| Formula | Space group | Functional | Result |
|---|---|---|---|
| SiSeS | I212121 | r²SCAN | mean distance from Se to its 2 nearest neighbours 2.279 Å |
| monoclinic K2PtSeS | C2/c | r²SCAN | mean distance from Se to its 2 nearest neighbours 2.481 Å; mean distance from S to its 2 nearest neighbours 2.384 Å |